DFT results

Calculations on a manganese atom occupying a carbon lattice site in 3C-silicon carbide (Q = +1 e, N<sub>unpaired</sub> = 2, Mn shifted off the lattice site (quasi-interstitial with adjacent vacancy), free-carrier scattering omitted) with r2SCAN + T-matrix and Boltzmann transport (remark: this method missed its lab check on dopants that give free carriers; the defect's scattering is probably a little low; leaves out scattering by the defect's spin or reorientation; may not be converged in the phonon mesh) yield a n<sub>defect</sub> for a 10% reduction in κ<sub>L</sub> at 300 K of 2.2e+18 cm⁻³ and a n<sub>defect</sub> for a 50% reduction in κ<sub>L</sub> at 300 K of 4.6e+19 cm⁻³.
With r2SCAN + T-matrix and Boltzmann transport, we obtain for hydrogen in an interstitial position in Si (silicon) (q = -1, without phonon-carrier scattering) (remark: this method missed its lab check on dopants that give free carriers) a n<sub>defect</sub> for a 10% reduction in κ<sub>L</sub> at 300 K of 2.6e+19 cm⁻³ and a n<sub>defect</sub> for a 50% reduction in κ<sub>L</sub> at 300 K of 5.9e+20 cm⁻³.